Compound; Space group; Functional; Largest site-resolved magnetic moment [μ_B]; Saturation magnetisation μ_0M_s [T]; Magnetic energy difference ΔE = E_other − E_FM (lowest-energy other order) [meV per magnetic atom]
Mn2CdBr6; P-31m; r2SCAN+U+rVV10; 4.57; 0.00; -1